crystal, symmetry, case, functional, remark, result
cubic Ge3N4, "I-43d, cubic", -, revTPSS, doubtful: it includes the strain energy of another functional's geometry, energy difference ΔE with respect to the P63/m phase 40.80 meV per atom
tetragonal Na2SnPbI6, "P4/m, tetragonal", -, PET-OMAD-S (machine-learned potential), -, mean atomic volume 42.7 A^3/atom
BaMg2Bi2, P-3m1, -, HSE06, -, computed minimum direct energy gap 1.047 eV
C54 TiSi2, -, +2% biaxial strain in the (001) plane, LDA, doubtful, ΔE vs. the undeformed cell 10.78 meV per atom
Mg2CdCaSe4, Cm, +2% biaxial strain in the (001) plane, r2SCAN, -, mean atomic volume 29.4 A^3/atom
Bi3SbSe6, -, "freestanding sheet, +2% uniaxial strain in its plane, at right angles to a shortest lattice vector", PBE0@PBE, doubtful, electron affinity (EA) 4.68 eV
trigonal BaAuInAs2, "P3m1, trigonal", "+3% uniaxial strain along [0001], other dimensions held", PBEsol, -, average nearest-neighbour interatomic distance 2.786 angstrom; minimum distance from As to its nearest neighbors 2.571 angstrom; longest As–neighbour distance in the first coordination sphere 2.774 angstrom
rhombohedral Ti4MoN5, "R-3m, rhombohedral", -, SCAN, -, computed band gap 0.00 eV